We ran DD-r2SCAN on Mg on the Hf site in ZrHfO4 (Pc) (overall spin moment 0 μB when the defect charge is 0, 1 μB when it is -1) (remark: the same atoms are lower as another defect; one charge is never the lowest (negative U); from an extrapolated curve; such values missed their lab check) and found that its Franck–Condon shift d_FC in charge state 0, from the geometry of charge state -1 is 2.99 eV and its Franck–Condon shift d_FC in charge state -1, from the geometry of charge state 0 is 4.55 eV.

When the aqueous equilibrium [Fe(H2O)6]²⁺ + C6H5O7³⁻ ⇌ [Fe(C6H5O7)(H2O)3]⁻ + 3 H2O (ligand, in any protonation state: citrate) is calculated with ωB97M-V/SMD//B3LYP-D4 with 12 explicit outer waters (remark: this method missed its lab check; the method's mean absolute error on like measurements is 1.8 log units), the log stability constant (log₁₀ K) at 25 °C is 10.6 and the standard Gibbs energy of reaction (Δ_rG°) at 25 °C is -60.2 kJ mol⁻¹.

When the reaction CuCl* + Al* → AlCl* + Cu* on Al-terminated θ-CuAl2(001) is calculated with r2SCAN+rVV10//rev-vdW-DF2 (remark: the same calculation in rev-vdW-DF2 missed its lab check; the saddle is only one stage's, and another may be higher; DFT didn't follow the whole path), the E_act vs. separately adsorbed reactants is 0.59 eV.

We ran ωB97X-D3(BJ) on the oxidative addition RhCl(CO)2(g) + SiH2Cl2(g) → Rh(SiH2Cl)Cl2(CO)2(g) and found that its activation entropy ΔS‡ at 298 K and 1 bar for the singlet pathway from isolated reactants is -185.0 J/(mol K) and its zero-point energy of the singlet transition state relative to the separated reactants is 3.3 kJ mol⁻¹.

When gaseous Ge(OH)(acac) (name: (acetylacetonato)(hydroxo)germanium) is calculated with ωB97M-V//ωB97X-D3(BJ), the proportion of O 2p character in the vertically ionised molecular orbital is 38 %, the proportion of Ge 4s character in the vertically ionised molecular orbital is 26 %, the proportion of Ge 4p character in the vertically ionised molecular orbital is 19 %, the proportion of C 2p character in the vertically ionised molecular orbital is 12 % and the hole-orbital RMS radius (vertical ionisation) is 2.0 angstrom.

We ran HSE06 on r2SCAN+rVV10 geometries on Fe-substituted polar orthorhombic HfO2 with Fe on 12.5% of cation sites and 3.12% of the O sites vacant to compensate it (zero stress, single Hf28Fe4O62 SQS, lowest-energy unconstrained switching path found, 32 f.u. reversed) (remark: not checked against measurements; the saddle is unconfirmed) and found that its polarization switching barrier is 63.9 meV per formula unit.

We ran DFT (r2SCAN) on Sc on the Ga site neighboring H in an interstitial position in wurtzite GaN (charge -1, Cs symmetry, local vibrational mode: the 4th highest of 4, mostly of atoms other than the defect's H, in a phonon gap) and found that its kinetic energy fraction of the mode localized on a Sc neighbor at 1.85 Å from the defect H is 0.34, its fraction of the mode's kinetic energy on a nearby Ga atom (largest contribution among 3 such atoms) is 0.10, its normalized kinetic energy distribution (KED) weight of the Ga atom contributing 2nd most to the mode out of 3 nearby is 0.08, its mode kinetic energy fraction on the 3rd-largest contributor of 3 nearby Ga atoms is 0.08, its kinetic energy fraction of the mode localized on a Ga neighbor at 1.84 Å from the defect H is 0.08 and its kinetic energy fraction of the mode localized on a Ga neighbor at 1.86 Å from the defect H is 0.04.

We ran rev-vdW-DF2 on CH2CH_ads on rhodium (111) (remark: this method missed its lab check) and found that its formation energy relative to CH4(g) and H2(g) is 1.54 eV.

We ran HSE06 ΔSCF on r2SCAN+rVV10 geometries on an N atom (in H6HfN3; bonded to 2 H and Hf; accepting an H bond from N; one of 3 alike) of the adsorbed product of the step N-HfCl(NH2)2* + NH3 → N-Hf(NH2)3* + HCl (earlier: HfCl4 binds at N-H and loses Cl as HCl, then NH3 replaces the grafted group's Cl with NH2, releasing HCl (twice)) on β-Si3N4(0001) with 6.0 NH2 and 6.0 NH per nm² (coverage 0.67 per nm²) (remark: its lab check passed, but had no case like this; the product may have lower forms) and found that its N 1s core-level binding energy (CLBE, from the surface's pre-adsorption vacuum level, aligned to one measured peak) is 401.16 eV and its N 1s BE shift from the substrate signal is 0.72 eV.

We ran DLPNO-CCSD(T)/CBS//B3LYP-D4 plus ωB97M-V/SMD solvation on the aqueous cleavage of the Si-N bond of Si(OH)3-NH2 (a cluster model of silicon nitride) by two HF (3 further explicit waters, etchant at 1 mol/L, its parts already together, associative path) (remark: this method missed its lab check; ωB97M-V's Si-N barriers are far below those from measured etch rates) and found that its maximum Gibbs energy rise from the reactants or any minimum to a later transition state at 25 °C is 16.4 kJ mol⁻¹ and its lg(k/s⁻¹) per bond from Eyring theory at 25 °C and c(preassociated etchant) = 1 mol/L is 9.9.

When the gas-phase reaction ZnH(NEt2) → Zn(NEt2) + H is calculated with a collision-limit estimate on r2SCAN-D4//PBE0-D3(BJ) (remark: not checked against measurements), the upper bound on log10(k∞/s⁻¹) at 200 °C is -20.2, the upper bound on log10(k∞/s⁻¹) at 300 °C is -13.7 and the upper bound on log10(k∞/s⁻¹) at 400 °C is -9.1.

When a-InGaZnO (In:Ga:Zn = 1:4:1) with one O atom replaced by N (O site, d(Ga–O) = 1.81, 1.93, 1.94 Å in the defect-free cell, E_F = E_CBM, chemical potentials from ½N2 and ½O2) is calculated with HSE06 (relaxed in HSE06) (remark: a learned potential made the glass; not checked against measurements, and a related check on crystals missed; one site in one model; includes a lasting rearrangement of the glass), the E^f (q = -1) is 2.91 eV.

We ran r2SCAN-D4//ωB97X-D3(BJ) on the gas-phase dissociation PdMe → Pd + CH3 (remark: not checked against measurements) and found that its 0 K bond dissociation energy is 2.10 eV.

We ran r2SCAN molecular dynamics on the recoil ejection of O from the surface of bare (-111)-oriented monoclinic HfO2 surface (O recoil perpendicular to and away from the surface, site 0.46 Å below the outermost atom, 3 O–Hf surface bonds, cell area 1.31 nm², 0 K) (remark: not checked against measurements) and found that its critical recoil energy is 10.4 eV and its minimum recoil energy for ejection over the removal energy at frozen geometry is 1.07.

When Au5Ca (F-43m) (r2SCAN lattice parameters and atomic positions) is calculated with HSE06 + Boltzmann transport with a constant relaxation time (remark: the same calculation in r2SCAN missed its lab check on Hall coefficients for a constant mean free path), the normal Hall coefficient at 295 K (low field, negative for n-type conduction) is -5.22 ×10⁻¹⁰ m³/C.

When a surface O atom (bonded to 2 Al, and to Ti of the adsorbate; 1.7 Å below the adsorbate-free surface's top heavy atom) beside intact adsorbed TiI4 on a-Al2O3 (7.2 OH/nm²) (at a coverage of 0.90/nm²) is calculated with HSE06 ΔSCF on r2SCAN+rVV10 geometries (remark: its lab check passed, but had no case like this; one small patch, and a learned potential made the glass; the surface is metastable, as it has a lower form; partly dissociated, with a bond stretched by over 18%; a bond of the surface opens), the O 1s core-level binding energy (CLBE, from the surface's pre-adsorption vacuum level, aligned to one measured peak) is 535.46 eV and the O 1s BE shift from the substrate signal is -0.53 eV.